Calculated properties

Calculations on NH4Zr2(PO4)3 (space group R3c) with r2SCAN meta-GGA yield a r2SCAN gap without the coupling of 5.11 eV.
Calculations on Y5ScSe6 (space group C2/m) with r2SCAN meta-GGA yield a mean Bader charge (Y) of 1.68 e, a mean Bader charge (Sc) of 1.56 e and a mean Bader charge (Se) of -1.66 e.
Calculations on Ca3HfPd4 (space group P4/mmm) with r2SCAN meta-GGA yield a states at Fermi level with spin-orbit coupling of 0.45 per eV per atom.
With r2SCAN meta-GGA, we obtain for PdCu6Au (space group P-6m2) a states at the Fermi level per eV per atom of its element (Pd 4d) of 0.18, a states at the Fermi level per eV per atom of its element (Cu 3d) of 0.092 and a states at the Fermi level per eV per atom of its element (Au 5d) of 0.059.
Calculations on Ga2TiO5 (space group P21) with r2SCAN+SOC yield a valence spin splitting of 0.00 meV and a conduction spin splitting of 0.00 meV.
With r2SCAN+rVV10, we obtain for C15H17NO3 (space group P21) a mean Bader charge (C) of 0.19 e, a mean Bader charge (H) of 0.05 e, a mean Bader charge (O) of -0.97 e and a mean Bader charge (N) of -0.71 e.
Calculations on Ba2SiS (space group Cmcm) with r2SCAN+rVV10 yield an interband ε2 (3 eV) of 5.8 and an interband ε2 (5 eV) of 5.7.
Calculations on C20H20N4 (space group P-1) with r2SCAN+rVV10 yield an electron effective mass of 9.20 electron masses.